DFT results

Q: What does transition-state theory on optB88-vdW//r²SCAN+rVV10 (no better than guessing on published processes) give for the initial uptake of tricarbonyl(cycloheptatriene)molybdenum after the inhibitor butylphosphonic acid (100 Pa; a layer with a one-molecule gap in each cell wherever it stays) on bare Mo(110) vs. a-SiO₂ (4.1 OH/nm²) (precursor at 10 Pa) (remark: r2SCAN+rVV10 missed its lab check on sticking probabilities; first steps on ideal surfaces, not a film's selectivity; one patch of a glass that a learned potential made; the slab has a lower form; this approach missed its lab check on selectivity; uptake on Mo(110) may be too low; uptake on SiO2 may be too high)?
A: The log10[uptake rate on Mo(110) / uptake rate on SiO₂] at 150 °C is -47.2 and the log10[uptake rate on Mo(110) / uptake rate on SiO₂] at 250 °C is -38.9.